Simulation summary

Formula; Space group; System; Method; Remark; Result
4H-SiC; -; iridium interstitial defect (Ir_{i}), ground-state configuration in each charge state; DD-r2SCAN; not checked against measurements; "Ω_rel for q = +1 with EF at the valence-band maximum 20.9 Å^3; defect relaxation volume in charge state +1 at EF = E_CBM 21.4 Å^3; rate of change of the formation energy with equibiaxial tensile strain in (001), charge +1, Fermi level at the top of the valence band -569 meV/%; rate of change of the formation energy with uniaxial-stress tensile strain along [100], q = +1, Fermi energy at the valence band edge, lowest value over orientations -238 meV/%; upper limit over orientations of the formation energy vs. tensile strain slope, uniaxial stress along [100], charge +1, Fermi energy at the valence band edge -221 meV/%"
Si; #227; V_Si at the Lomer dislocation core, Burgers vector 1/2⟨110⟩, line along ⟨110⟩, glide plane (001), core structure: 5/7 ring, one defect per 15.4 Å of line; r²SCAN; the crystal between the cell's cores is strongly sheared; relaxation volume in the bulk, charge state 0 -21.2 Å^3